Simulation summary

| compound | system | theory | remark | 0 K thermochemical limit for the reaction [eV] |
|---|---|---|---|---|
| the gas-phase dissociative electron attachment e⁻ + HfCp2(NH2)2 → HfCp(NH2)2 + Cp⁻ | - | r2SCAN-D4//ωB97X-D3(BJ) | not checked against measurements | 2.05 |
| gas-phase dissociative ionization e⁻ + TeCl(SMe) → TeCl⁺ + SMe + 2 e⁻ | - | ωB97M-V//ωB97X-D3(BJ) | not checked against measurements | 11.04 |
| gas-phase ion-pair formation e⁻ + Si(OMe)3(OtBu) → Si(OMe)2(OtBu)⁺ + OCH3⁻ + e⁻ | - | ωB97M-V//ωB97X-D3(BJ) | not checked against measurements | 9.60 |
| AlH₂(C₂H₄)⁺ formation from gas-phase AlH₃(C₂H₄) (e⁻ + AlH₃(C₂H₄) → AlH₂(C₂H₄)⁺ + H + 2e⁻) | - | ωB97M-V//ωB97X-D3(BJ) | not checked against measurements | 9.61 |
| loss of Cl⁻ from HfCl(NH₂)₂ on gas-phase electron attachment to leave neutral Hf(NH₂)₂ | - | CCSD(T)//ωB97X-D3(BJ) | not checked against measurements; the spin-orbit correction may lower a closed shell slightly too much | 1.54 |
| gas-phase dissociative ionization e⁻ + SnEtCl → SnEt⁺ + Cl + 2 e⁻ | - | ωB97M-V//ωB97X-D3(BJ) | not checked against measurements | 10.65 |
| neutral loss of CF₃ on electron ionization of gaseous Se(CF₃)₂ (products: Se(CF₃)⁺ + CF₃ + 2 e⁻) | - | ωB97M-V//ωB97X-D3(BJ) | not checked against measurements | 12.67 |
| dissociative electron ionisation of an isolated Mo(CF₃)Cl₅ molecule giving neutral Mo(CF₃)Cl₄, Cl⁺ and 2 outgoing electrons | - | ωB97M-V//ωB97X-D3(BJ) | not checked against measurements | 14.23 |
| the gas-phase dissociative ionization e⁻ + InCl2(OEt) → InCl2⁺ + OEt + 2 e⁻ | - | ωB97M-V//ωB97X-D3(BJ) | not checked against measurements; a structure keeps a stray imaginary mode | 10.95 |
| gas-phase dissociative ionization e⁻ + n-C4F9 → n-C3F7⁺ + CF2 + 2 e⁻ | parent molecule: nonafluorobutyl radical | ωB97M-V//ωB97X-D3(BJ) | not checked against measurements | 11.19 |
| gas-phase dissociative ionization e⁻ + GaMe3(AsH3) → GaMe3 + AsH3⁺ + 2 e⁻ | - | ωB97M-V//ωB97X-D3(BJ) | not checked against measurements | 9.91 |
| gas-phase dissociative ionization e⁻ + RuMe(CO) → Ru(CO)⁺ + CH3 + 2 e⁻ | - | PBE0-D3(BJ)//ωB97X-D3(BJ) | not checked against measurements | 9.87 |